First-principles data

## CuGaOS(11-20) surface in #156, 3.5 Å thick film
revPBE results
electron affinity: 3.72 eV

## GaAlAsSb in #8
HSE06 results
computed band gap: 1.06 eV

## dhcp Al(0001) surface, 7.1 Å thick film
PBEsol results
density of states within about 0.2 eV of the Fermi level: 0.389 states/eV per atom

## CeB₆(111) surface in #221, 7.1 Å thick film
PBEsol results
largest spin moment on one atom: 0.510 μB

## 211 MAX phase Zr₂AlC, B atom occupying a C lattice site (BC), with 25% boron
r²SCAN results
remark: doubtful: the average over energy may be far from the value at the Fermi level itself, and can even change the other way
density of states within about 0.4 eV of the Fermi level: 0.447 states/eV per atom

## InAlTe₃ in #8, 2D slab, 1L
PBEsol+D3 results
ionization energy: 4.83 eV

## ordered Zr₀.₅Ti₀.₅S(110) surface in #99, 7.4 Å thick film
LDA results
density of states within about 0.2 eV of the Fermi level: 0.760 states/eV per atom

## Sr₃Zn₆SbAs₅ in #157
PBEsol results
energy of mixing from SrZn2Sb2 and SrZn2As2 in the P-3m1 structure: 8.629 meV/atom